Calculations on MgSrSF2 (P4mm) with r2SCAN meta-GGA yield a Bader volume averaged over Sr sites of 17.2 Å^3, a Bader volume averaged over Mg sites of 5.2 Å^3, a Bader volume averaged over S sites of 33.8 Å^3 and a Bader volume averaged over F sites of 15.3 Å^3.
With r2SCAN meta-GGA, we obtain for Ni3Fe2 (Fdd2) a Bader volume averaged over Fe sites of 10.6 Å^3 and a Bader volume averaged over Ni sites of 11.6 Å^3.
Calculations on Ba2K4GeP4 (Cc) with r2SCAN+rVV10 yield a Bader volume averaged over K sites of 23.6 Å^3, a Bader volume averaged over Ba sites of 29.0 Å^3, a Bader volume averaged over Ge sites of 16.9 Å^3 and a Bader volume averaged over P sites of 41.0 Å^3.
Calculations on Y6As3TeSe2 (C2/m) with r2SCAN+rVV10 yield a Bader volume averaged over Y sites of 16.0 Å^3, a Bader volume averaged over As sites of 33.2 Å^3, a Bader volume averaged over Te sites of 38.2 Å^3 and a Bader volume averaged over Se sites of 33.2 Å^3.